scalar-relativistic CCSD(T) gives a neutral He atom interacting with a neutral Nb atom in vacuum (lowest electronic state found, relative to the separated-atom limit) (remark: not checked against measurements) an interaction potential at an internuclear distance of 2.2 Å of 0.095 eV.